Relaxed structures from a DFT study of these cases:
- an O vacancy with added H near the interface of amorphous SiO2 on β-Ga2O3(-201)
- an O vacancy near the interface of amorphous SiO2 on β-Ga2O3(-201)

They can include metastable forms and reference structures, such as a clean host or a free molecule. Learned potentials proposed many of the starting structures, and made any amorphous part.

A periodic cell (Ga60HO155Si33, charge +3), relaxed in r2SCAN:
249
Lattice="10.5862 0 0 0.3246 10.5813 0 0 0 27.0751" pbc="T T T"
Ga 4.127 6.848 0.294
Ga 8.018 0.615 0.362
Ga 10.292 2.912 0.623
Ga 1.783 4.787 0.68
O 9.803 1.133 0.846
O 3.534 5.193 0.875
O 5.846 7.194 0.909
O 8.079 9.421 0.912
O 1.446 3.059 1.141
O 8.991 6.546 1.059
O 2.085 0.352 1.225
Ga 6.403 8.861 1.288
O 10.787 8.894 1.279
O 6.984 1.655 1.434
O 3.071 8.017 1.392
O 4.143 2.411 1.485
O 6.325 4.508 1.476
O 5.169 10.136 1.527
O 9.119 3.863 1.616
O 0.877 5.979 1.731
Ga 4.582 4.121 2.214
Ga 0.179 0.109 2.265
Ga 5.345 1.24 2.324
Ga 7.471 3.262 2.299
Ga 6.613 6.139 2.336
Ga 9.059 8.488 2.278
Ga 2.5 2.124 2.404
Ga 1.507 7.576 2.412
Ga 3.549 9.635 2.391
Ga 9.725 5.484 2.53
O 7.221 8.029 2.989
O 0.814 1.546 3.334
O 1.736 9.342 3.329
O 9.556 10.082 3.28
O 3.01 3.701 3.431
O 5.115 5.709 3.417
O 10.065 7.314 3.431
O 3.511 0.769 3.455
O 5.81 2.902 3.462
O 7.989 5.352 3.466
O 6.365 0.151 3.678
O 8.53 2.33 3.709
O 4.536 8.595 3.713
O 10.719 4.44 3.799
O 2.324 6.6 3.837
Ga 8.051 0.635 4.146
Ga 10.247 2.72 4.168
Ga 1.867 4.863 4.208
Ga 6.213 9.075 4.241
Ga 4.066 6.912 4.25
Ga 1.584 9.444 5.195
Ga 3.453 0.963 5.276
Ga 5.629 3.108 5.251
Ga 7.819 5.244 5.287
Ga 9.981 7.338 5.277
O 5.108 1.458 5.927
O 7.293 3.6 5.929
O 1.046 7.827 5.92
O 3.228 9.894 5.899
O 0.089 0.05 6.013
O 9.477 5.702 5.973
O 8.772 8.52 6.03
O 7.908 0.735 6.059
O 2.307 2.169 6.088
O 10.119 2.848 6.076
O 4.489 4.291 6.091
O 1.719 4.962 6.109
O 6.64 6.431 6.067
O 3.898 7.074 6.124
O 6.053 9.192 6.095
Ga 0.723 1.595 7.01
Ga 9.426 10.063 6.996
Ga 6.139 0.38 7.102
Ga 8.337 2.48 7.051
Ga 2.934 3.716 7.066
Ga 10.557 4.575 7.098
Ga 5.103 5.817 7.078
Ga 2.132 6.705 7.073
Ga 7.246 7.949 7.091
Ga 4.28 8.83 7.099
O 9.529 1.235 8.065
O 3.338 5.464 8.124
O 5.51 7.588 8.12
O 7.642 9.701 8.11
O 6.829 1.882 8.222
O 1.15 3.351 8.15
O 9.006 3.947 8.223
O 0.602 6.105 8.183
O 2.741 8.232 8.159
O 4.892 10.383 8.154
O 1.675 0.565 8.326
O 10.398 9.015 8.31
O 3.937 2.7 8.39
O 6.108 4.777 8.395
O 8.254 6.875 8.393
Ga 3.373 1.021 8.835
Ga 9.98 7.305 8.8
Ga 1.531 9.443 8.768
Ga 5.638 3.084 8.94
Ga 7.82 5.163 8.88
Ga 9.375 1.394 9.864
Ga 3.232 5.558 9.944
Ga 5.406 7.688 9.943
Ga 7.481 9.875 9.942
Ga 1.008 3.469 9.989
O 9.17 10.337 10.503
O 0.392 1.86 10.637
O 2.665 3.954 10.644
O 4.879 6.049 10.574
O 7.067 8.18 10.566
O 3.129 1.206 10.7
O 9.903 7.374 10.711
O 1.379 9.498 10.655
O 5.592 3.247 10.84
O 7.697 5.237 10.815
O 2.186 6.814 10.834
O 4.343 8.92 10.769
O 6.023 0.373 10.891
O 10.437 4.65 10.911
O 8.313 2.336 11.243
Ga 8.13 7.088 11.609
Ga 2.727 8.468 11.603
Ga 10.303 9.224 11.569
Ga 4.288 0.043 11.669
Ga 0.615 6.218 11.666
Ga 5.837 4.923 11.769
Ga 1.515 0.774 11.898
Ga 8.874 4.165 11.907
Ga 6.439 1.887 12.016
Ga 3.594 2.892 11.99
O 8.863 8.658 12.642
O 10.445 0.2 12.682
O 6.476 6.478 12.686
O 3.039 10.029 12.65
Ga 9.166 1.466 12.783
O 4.751 1.576 12.769
O 0.835 7.864 12.831
O 1.99 2.353 12.924
O 4.278 4.507 12.86
O 1.483 5.19 13.025
O 9.03 5.949 12.96
O 6.937 3.635 13.186
O 9.714 3.143 13.305
O 3.775 7.419 13.254
O 7.567 0.704 13.368
Ga 0.87 3.561 13.731
Ga 3.129 5.651 13.677
Ga 5.733 7.316 14.045
H 3.419 7.984 13.964
Ga 8.289 9.623 14.044
Si 8.491 6.509 14.428
Si 0.603 7.861 14.447
O 7.471 7.917 14.596
Si 6.936 3.809 14.837
O 0.802 9.379 14.92
O 7.713 5.261 15.133
O 1.727 6.883 15.084
O 9.818 7.207 15.055
O 0.698 4.245 15.421
O 7.626 2.492 15.51
O 5.455 3.917 15.524
O 4.819 7.198 15.528
O 8.993 0.086 15.603
O 3.134 5.122 15.649
Si 1.497 5.504 15.988
Si 0.373 10.367 16.123
O 0.908 1.157 16.244
O 3.107 2.725 16.332
Si 7.957 1.196 16.414
Si 4.109 3.988 16.42
O 6.684 0.344 16.917
Si 4.796 7.981 16.93
O 3.806 9.277 16.892
Si 1.963 1.986 17.235
O 6.314 8.463 17.244
O 0.929 5.968 17.385
O 0.458 9.476 17.433
O 8.888 1.597 17.647
O 4.358 4.448 17.945
O 2.837 0.989 18.117
O 8.123 4.03 18.144
O 4.161 7.026 18.058
Si 6.637 9.806 18.097
O 1.217 2.978 18.263
Si 3.675 10.079 18.325
O 9.052 6.373 18.608
O 6.405 5.954 18.679
Si 8.453 2.614 18.847
Si 4.809 5.765 18.841
Si 10.668 6.244 18.76
O 5.223 10.137 18.859
Si 7.852 5.363 19.046
Si 0.896 9.168 18.984
O 7.898 9.557 19.067
O 2.483 9.398 19.187
O 0.627 7.629 19.331
O 7.078 2.084 19.518
Si 0.582 3.41 19.72
O 0.416 5.015 19.722
O 9.714 2.702 19.835
O 10.456 10.106 19.809
Si 8.935 9.779 20.322
O 4.296 5.792 20.354
O 7.836 4.929 20.593
O 1.428 3.052 21.011
Si 6.909 1.531 21.06
O 8.058 0.421 21.182
O 5.446 0.886 21.242
O 9.08 8.518 21.316
O 3.292 10.282 21.714
O 7.314 2.727 22.048
Si 7.28 4.342 22.017
Si 4.373 5.556 21.986
Si 4.115 0.809 22.167
O 3.523 2.291 22.196
O 5.721 4.697 22.205
Si 2.313 3.327 22.346
O 2.998 4.788 22.372
O 0.88 8.781 22.509
Si 9.827 8.632 22.773
Si 2.156 9.767 22.823
O 4.509 6.87 22.92
O 8.278 4.922 23.13
O 1.176 0.568 23.311
O 9.278 9.979 23.501
O 9.342 7.321 23.582
O 4.571 0.484 23.678
O 1.411 3.089 23.69
O 3.065 9.179 24.018
Si 8.272 6.206 24.119
O 6.737 6.636 24.23
Si 0.893 1.716 24.388
Si 5.225 7.17 24.384
Si 4.404 9.883 24.648
O 9.901 1.595 24.737
O 5.522 8.747 24.687
Si 8.981 0.232 24.885
O 8.711 5.778 25.6
O 4.29 6.64 25.578
O 7.659 0.711 25.655
O 1.645 1.445 25.819
O 9.919 9.705 25.925
O 4.076 10.491 26.117
O 0.238 7.231 26.313
O 1.806 9.383 26.337
Si 2.254 0.186 26.657
O 10.724 4.645 26.719
Si 0.374 8.784 26.691
Si 9.783 6.044 26.751

A periodic cell (Ga60HO155Si33, charge +3), relaxed in r2SCAN:
249
Lattice="10.5862 0 0 0.3246 10.5813 0 0 0 27.0751" pbc="T T T"
Ga 4.132 6.845 0.302
Ga 8.025 0.612 0.363
Ga 10.298 2.91 0.627
Ga 1.788 4.787 0.684
O 9.808 1.132 0.852
O 3.538 5.192 0.888
O 5.851 7.192 0.918
O 8.087 9.419 0.918
O 1.452 3.059 1.145
O 8.995 6.542 1.064
O 2.093 0.347 1.229
Ga 6.41 8.859 1.293
O 10.793 8.891 1.285
O 6.99 1.652 1.438
O 3.08 8.015 1.403
O 4.15 2.409 1.49
O 6.331 4.506 1.485
O 5.176 10.133 1.532
O 9.127 3.86 1.626
O 0.886 5.978 1.741
Ga 4.588 4.119 2.222
Ga 0.186 0.108 2.269
Ga 5.352 1.237 2.327
Ga 7.477 3.258 2.303
Ga 6.619 6.138 2.343
Ga 9.066 8.488 2.286
Ga 2.506 2.122 2.405
Ga 1.514 7.577 2.419
Ga 3.556 9.633 2.397
Ga 9.731 5.484 2.535
O 7.228 8.03 2.998
O 0.822 1.546 3.336
O 1.744 9.342 3.338
O 9.562 10.082 3.286
O 3.018 3.698 3.438
O 5.125 5.708 3.431
O 10.074 7.316 3.439
O 3.518 0.768 3.461
O 5.815 2.899 3.469
O 7.996 5.358 3.474
O 6.37 0.152 3.687
O 8.534 2.329 3.715
O 4.542 8.597 3.727
O 0.14 4.442 3.804
O 2.334 6.603 3.845
Ga 8.059 0.634 4.153
Ga 10.253 2.721 4.164
Ga 1.875 4.865 4.208
Ga 4.075 6.913 4.261
Ga 6.22 9.077 4.25
Ga 1.598 9.446 5.206
Ga 3.467 0.963 5.279
Ga 5.634 3.111 5.256
Ga 7.821 5.255 5.293
Ga 9.997 7.342 5.284
O 5.117 1.461 5.941
O 7.299 3.609 5.929
O 1.061 7.83 5.934
O 3.241 9.897 5.913
O 0.097 0.053 6.011
O 9.482 5.707 5.976
O 7.916 0.736 6.065
O 2.322 2.161 6.107
O 10.13 2.85 6.072
O 4.498 4.296 6.098
O 1.73 4.967 6.108
O 6.649 6.44 6.09
O 3.911 7.079 6.139
O 8.798 8.522 6.057
O 6.069 9.196 6.107
Ga 0.728 1.59 7.013
Ga 8.346 2.486 7.041
Ga 9.453 10.066 7.016
Ga 6.158 0.384 7.109
Ga 2.942 3.723 7.069
Ga 10.566 4.578 7.087
Ga 5.111 5.82 7.096
Ga 2.144 6.71 7.087
Ga 7.262 7.956 7.109
Ga 4.295 8.831 7.108
O 9.533 1.24 8.055
O 1.162 3.359 8.137
O 3.345 5.464 8.131
O 5.516 7.61 8.149
O 7.668 9.708 8.116
O 6.845 1.892 8.232
O 9.016 3.949 8.225
O 0.611 6.102 8.184
O 2.768 8.232 8.188
O 4.909 10.382 8.176
O 1.67 0.553 8.338
O 10.443 9.025 8.349
O 3.947 2.705 8.4
O 6.119 4.781 8.4
O 8.269 6.888 8.411
Ga 3.369 1.028 8.801
Ga 10 7.311 8.808
Ga 7.832 5.17 8.885
Ga 1.574 9.432 8.85
Ga 5.649 3.091 8.956
Ga 9.331 1.439 9.846
Ga 7.524 9.885 9.944
Ga 0.999 3.521 9.965
Ga 3.228 5.568 9.954
Ga 5.378 7.734 9.972
O 9.208 10.359 10.496
O 0.37 1.905 10.576
O 2.669 3.947 10.635
O 4.872 6.079 10.573
O 7.045 8.219 10.586
O 3.1 1.149 10.685
O 9.914 7.401 10.714
O 6.069 0.437 10.842
O 7.7 5.255 10.806
O 2.151 6.823 10.799
O 1.48 9.527 10.759
O 5.583 3.275 10.855
O 10.425 4.672 10.9
O 4.333 8.95 10.901
O 8.309 2.361 11.241
Ga 4.365 0.094 11.582
Ga 8.125 7.106 11.599
Ga 10.332 9.239 11.583
Ga 0.605 6.223 11.674
Ga 1.458 0.835 11.758
Ga 5.813 4.957 11.792
Ga 2.769 8.338 11.796
Ga 8.864 4.197 11.916
Ga 6.453 1.94 12.033
Ga 3.583 2.94 12.032
O 8.869 8.692 12.619
O 10.465 0.243 12.665
O 4.742 1.566 12.743
O 6.504 6.469 12.71
Ga 9.158 1.479 12.792
O 0.858 7.884 12.838
O 3.029 10.113 12.759
O 1.976 2.342 12.894
O 4.258 4.519 12.884
O 1.493 5.198 13.016
O 9.027 5.978 12.951
O 6.929 3.636 13.191
O 3.769 7.4 13.173
O 9.716 3.159 13.286
O 7.553 0.72 13.353
Ga 0.875 3.574 13.715
Ga 3.126 5.745 13.697
H 2.995 10.198 13.721
Ga 5.527 7.393 13.904
Ga 8.229 9.619 14.024
Si 8.386 6.574 14.384
Si 0.569 7.875 14.457
O 7.351 7.982 14.513
Si 6.928 3.836 14.848
O 0.842 9.397 14.91
O 9.712 7.324 15.004
O 7.7 5.288 15.119
O 1.629 6.849 15.102
O 0.684 4.197 15.419
O 7.624 2.51 15.507
O 5.444 3.914 15.528
O 4.894 7.076 15.523
O 9.001 0.107 15.574
O 3.101 5.13 15.657
Si 1.46 5.468 15.992
Si 0.362 10.372 16.113
O 0.917 1.15 16.236
O 3.102 2.735 16.325
Si 7.958 1.203 16.397
Si 4.095 4.009 16.418
O 3.847 9.245 16.82
O 6.694 0.328 16.887
Si 4.83 7.93 16.873
Si 1.974 1.976 17.231
O 6.342 8.435 17.21
O 0.885 5.909 17.392
O 0.428 9.464 17.413
O 8.883 1.595 17.638
O 4.345 4.457 17.947
O 2.869 0.956 18.062
O 8.118 4.025 18.148
O 4.178 7.038 18.051
Si 6.652 9.776 18.062
O 1.231 2.944 18.282
Si 3.697 10.039 18.26
O 9.044 6.364 18.644
O 6.399 5.945 18.706
Si 8.446 2.606 18.843
Si 4.8 5.773 18.843
Si 10.658 6.219 18.775
O 5.235 10.102 18.82
Si 0.9 9.149 18.955
O 7.912 9.546 19.042
Si 7.844 5.349 19.063
O 2.492 9.374 19.12
O 0.639 7.61 19.313
O 7.071 2.073 19.512
Si 0.578 3.388 19.728
O 0.417 4.994 19.741
O 9.708 2.684 19.831
O 10.47 10.083 19.8
Si 8.943 9.764 20.303
O 4.277 5.798 20.355
O 7.837 4.898 20.605
Si 6.902 1.507 21.049
O 1.413 3.022 21.025
O 8.063 0.406 21.162
O 5.441 0.852 21.228
O 9.079 8.508 21.305
O 3.28 10.258 21.707
Si 7.268 4.314 22.023
Si 4.363 5.544 21.982
O 7.292 2.698 22.051
Si 4.109 0.783 22.152
O 3.522 2.268 22.183
O 5.71 4.683 22.198
Si 2.314 3.304 22.346
O 2.993 4.768 22.369
O 0.871 8.763 22.515
Si 9.815 8.615 22.766
Si 2.149 9.747 22.822
O 4.497 6.852 22.927
O 8.26 4.891 23.145
O 1.173 0.549 23.315
O 9.265 9.959 23.503
O 9.325 7.301 23.57
O 4.565 0.462 23.665
O 1.421 3.07 23.698
O 3.059 9.162 24.019
Si 8.261 6.186 24.119
O 6.727 6.615 24.239
Si 0.891 1.699 24.39
Si 5.217 7.154 24.388
Si 4.399 9.869 24.643
O 9.897 1.584 24.73
O 5.516 8.731 24.688
Si 8.979 0.22 24.882
O 8.71 5.771 25.603
O 4.283 6.629 25.588
O 7.66 0.699 25.658
O 1.635 1.43 25.825
O 9.928 9.704 25.927
O 4.077 10.484 26.111
O 0.236 7.226 26.317
O 1.814 9.368 26.348
Si 2.257 0.176 26.659
O 10.726 4.643 26.726
Si 0.378 8.779 26.695
Si 9.781 6.04 26.752

A periodic cell (Ga60HO155Si33, charge +2, net moment 1 μB), relaxed in r2SCAN:
249
Lattice="10.5862 0 0 0.3246 10.5813 0 0 0 27.0751" pbc="T T T"
Ga 4.137 6.821 0.315
Ga 8.035 0.582 0.383
Ga 10.302 2.883 0.641
Ga 1.798 4.755 0.695
O 9.817 1.104 0.866
O 3.549 5.157 0.883
O 5.859 7.158 0.924
O 8.092 9.384 0.915
O 9.011 6.532 1.085
O 2.1 0.32 1.248
O 1.457 3.029 1.155
Ga 6.418 8.826 1.306
O 10.806 8.867 1.289
O 6.991 1.623 1.444
O 3.08 7.984 1.409
O 4.153 2.374 1.497
O 6.337 4.471 1.488
O 5.18 10.096 1.541
O 9.125 3.841 1.62
O 0.884 5.952 1.73
Ga 4.596 4.082 2.23
Ga 0.193 0.071 2.285
Ga 5.355 1.201 2.342
Ga 7.483 3.227 2.316
Ga 9.077 8.439 2.278
Ga 2.511 2.087 2.42
Ga 6.624 6.101 2.352
Ga 1.519 7.537 2.435
Ga 3.563 9.596 2.416
Ga 9.741 5.448 2.553
O 7.239 7.987 2.995
O 0.828 1.51 3.345
O 1.75 9.3 3.345
O 9.566 10.038 3.28
O 3.027 3.662 3.444
O 5.128 5.667 3.433
O 10.087 7.274 3.442
O 3.526 0.73 3.468
O 5.821 2.864 3.474
O 8.002 5.312 3.479
O 6.385 0.104 3.676
O 8.551 2.284 3.707
O 4.557 8.544 3.718
O 0.159 4.393 3.799
O 2.345 6.545 3.837
Ga 8.069 0.59 4.156
Ga 10.263 2.679 4.192
Ga 1.887 4.816 4.241
Ga 4.08 6.869 4.273
Ga 6.231 9.033 4.252
Ga 1.592 9.396 5.218
Ga 3.456 0.92 5.295
Ga 5.629 3.066 5.265
Ga 7.822 5.203 5.303
Ga 9.997 7.291 5.292
O 5.12 1.405 5.917
O 7.3 3.553 5.923
O 1.067 7.77 5.917
O 3.245 9.839 5.89
O 0.095 0.013 6.003
O 9.489 5.65 5.966
O 8.785 8.471 6.03
O 7.926 0.68 6.055
O 2.301 2.127 6.084
O 10.124 2.81 6.088
O 4.49 4.242 6.12
O 1.737 4.92 6.132
O 6.64 6.385 6.077
O 3.899 7.023 6.14
O 6.064 9.138 6.098
Ga 0.735 1.538 7.035
Ga 9.447 10.014 7.009
Ga 6.15 0.32 7.097
Ga 8.349 2.435 7.053
Ga 2.928 3.663 7.097
Ga 10.552 4.534 7.122
Ga 5.097 5.777 7.105
Ga 2.137 6.661 7.114
Ga 7.256 7.902 7.099
Ga 4.276 8.784 7.116
O 9.547 1.195 8.057
O 1.156 3.302 8.148
O 5.503 7.53 8.129
O 7.66 9.637 8.101
O 4.904 10.327 8.139
O 6.838 1.827 8.175
O 8.983 3.924 8.229
O 3.351 5.426 8.188
O 0.595 6.064 8.174
O 2.744 8.189 8.166
O 1.7 0.49 8.329
O 10.436 8.966 8.299
O 3.937 2.619 8.374
O 6.103 4.735 8.407
O 8.262 6.833 8.396
Ga 9.99 7.271 8.813
Ga 3.393 0.943 8.881
Ga 5.642 3.017 8.881
Ga 7.802 5.14 8.915
Ga 1.552 9.384 8.861
Ga 9.404 1.355 9.865
Ga 5.348 7.644 9.949
Ga 7.495 9.797 9.939
Ga 1.038 3.42 9.994
Ga 3.241 5.522 10.029
O 9.182 10.292 10.462
O 0.439 1.8 10.608
O 2.701 3.874 10.64
O 7.007 8.111 10.563
O 3.154 1.123 10.725
O 4.924 6 10.687
O 9.883 7.35 10.699
O 1.38 9.435 10.723
O 5.987 0.309 10.782
O 5.649 3.136 10.758
O 10.448 4.627 10.824
O 2.136 6.766 10.847
O 4.268 8.855 10.753
O 7.616 5.267 10.88
O 8.364 2.357 11.154
Ga 8.169 7.129 11.602
Ga 10.269 9.207 11.637
Ga 5.841 4.719 11.745
Ga 0.571 6.176 11.714
Ga 4.647 10.496 11.729
Ga 8.915 4.119 11.83
Ga 2.737 8.361 11.775
Ga 1.525 0.681 11.886
Ga 6.454 1.783 11.897
Ga 3.562 2.779 12.013
O 8.68 8.719 12.568
O 10.444 0.183 12.669
O 4.782 1.53 12.738
O 3.033 9.997 12.693
Ga 9.201 1.461 12.799
O 4.285 4.393 12.824
O 9.165 5.807 12.848
O 0.668 7.849 12.846
O 1.976 2.278 12.934
O 1.494 5.124 13.021
O 6.903 3.752 13.144
O 3.746 7.251 13.095
O 7.535 0.874 13.19
O 9.732 3.133 13.268
O 6.965 6.857 13.371
O 5.727 9.495 13.466
Ga 3.159 5.608 13.611
Ga 0.883 3.507 13.748
Ga 7.763 9.714 13.843
Ga 5.34 7.695 13.867
H 5.26 10.098 14.076
Si 8.336 6.295 14.195
Si 0.311 7.891 14.456
Si 6.889 3.813 14.816
O 9.366 7.366 14.865
O 0.69 9.365 14.945
O 1.313 6.83 15.115
O 7.834 5.118 15.163
O 0.697 4.129 15.449
O 7.518 2.485 15.478
O 5.411 4.025 15.473
O 5.02 7.192 15.535
O 9.196 0.431 15.624
O 3.073 5.253 15.607
Si 1.393 5.465 15.972
Si 0.413 10.45 16.116
O 1.117 1.126 16.288
Si 8.053 1.29 16.428
O 3.12 2.888 16.385
Si 4.1 4.163 16.406
O 3.991 9.381 16.813
Si 4.942 8.045 16.88
O 6.816 0.397 16.969
O 6.473 8.499 17.202
Si 2.077 2.02 17.289
O 0.912 5.83 17.434
O 0.449 9.552 17.443
O 8.901 1.787 17.689
O 4.418 4.638 17.914
O 3.092 1.094 18.111
O 4.265 7.196 18.081
Si 6.776 9.825 18.086
O 8.073 4.153 18.218
Si 3.827 10.143 18.268
O 1.263 2.916 18.363
O 6.457 6.118 18.826
Si 10.756 6.251 18.824
O 9.138 6.429 18.765
Si 8.434 2.737 18.9
Si 4.855 5.915 18.867
Si 0.988 9.213 18.94
O 5.355 10.115 18.863
O 2.575 9.497 19.08
O 8.023 9.566 19.074
Si 7.887 5.468 19.151
O 0.788 7.653 19.277
O 7.079 2.159 19.579
Si 0.611 3.428 19.779
O 0.538 5.045 19.813
O 9.698 2.824 19.892
O 10.579 10.103 19.865
Si 9.038 9.807 20.33
O 4.289 5.867 20.368
O 7.874 4.971 20.682
Si 6.954 1.539 21.09
O 1.413 3.016 21.089
O 8.141 0.461 21.171
O 5.508 0.852 21.293
O 9.136 8.542 21.331
O 3.328 10.268 21.741
Si 4.383 5.576 21.986
O 7.32 2.726 22.111
Si 7.29 4.341 22.067
Si 4.155 0.798 22.185
O 3.565 2.284 22.194
O 5.727 4.711 22.211
Si 2.35 3.313 22.372
O 3.022 4.782 22.375
O 0.914 8.766 22.562
Si 9.855 8.63 22.794
Si 2.187 9.761 22.846
O 4.515 6.877 22.945
O 8.277 4.898 23.206
O 1.205 0.565 23.329
O 9.305 9.98 23.521
O 9.345 7.32 23.597
O 4.584 0.493 23.711
O 1.484 3.078 23.746
O 3.091 9.18 24.05
Si 8.281 6.208 24.153
O 6.746 6.636 24.259
Si 0.932 1.706 24.416
Si 5.234 7.17 24.404
O 5.543 8.745 24.711
Si 4.429 9.885 24.675
O 9.938 1.593 24.762
Si 9.017 0.228 24.905
O 8.719 5.793 25.638
O 4.297 6.638 25.597
O 7.693 0.701 25.674
O 1.669 1.417 25.849
O 9.957 9.694 25.937
O 4.105 10.48 26.149
O 0.263 7.211 26.328
O 1.839 9.354 26.358
Si 2.279 0.16 26.684
O 0.149 4.621 26.73
Si 0.403 8.764 26.705
Si 9.808 6.029 26.778
